Computed values

Q: What does RPBE//r2SCAN+rVV10 give for the reaction O-HfCl3* + H2O → O-HfCl2(OH)* + HCl (co-reactant's ligand exchange; following O-H* + HfCl4 → O-HfCl3* + HCl; the grafted Hf is bonded to two O and one OH of the surface) on m-HfO2(-111) surface with mixed hydroxylation, 2.3 bridging and 2.3 terminal OH per nm² (1.31 nm² supercell) (remark: not checked against measurements)?
A: The adsorption energy before reaction (negative if bound) is -0.74 eV and the reaction energy (from the separated reactants to the separated products) is -0.15 eV.

Task: estimate the r2SCAN molecular dynamics result for the N PKA in Si3N4 (trisilicon tetranitride) (β phase of Si3N4, site off the 3-fold axes coordinated by 3 Si, 182 atoms, T = 0 K, knock-on along [-0.5 1 -0.5 -0.02] at 62° to a bond vector from the site, aimed 0.0 Å wide of the N atom 4.8 Å ahead).
Answer: farthest excursion of the struck atom (after a recoil of 29.7 eV) 3.00 Å